Compound, Symmetry, Case, Method, Result
ordered InP₀.₅As₀.₅, "P4̄m2, #115", -, r2SCAN+rVV10, average volume per atom 26.8 Å^3/atom
ordered Zr₀.₅Ti₀.₅Ge, "Pmma, #51", -, DFT-PBEsol, formation energy per atom -0.60 eV/atom
intermetallic Ti₂TaNbRu₄, "P4/mmm, #123", (1+1) SL, MACE-MPA-0 (machine-learned potential), bulk modulus B_0 216 GPa
CNTa₂Ti₂, "Cmmm, #65", (1+1) SL, DFT-PBE, calculated band gap 0.00 eV